r2SCAN run on Sr3Bi2 intermetallic (R-3c), V_{Bi}^{0} center, supercell of 30 atoms finished: mean outward relaxation of the nearest neighbours around the defect = -0.053 Å, maximum host-atom displacement Δr_max = 0.217 Å
r2SCAN run on ordered Sc0.125In0.75Al0.125N (C2/m), V_{N}^{0} center (site 3 of 4), supercell of 32 atoms finished: mean outward relaxation of the nearest neighbours around the defect = 0.023 Å, maximum host-atom displacement Δr_max = 0.160 Å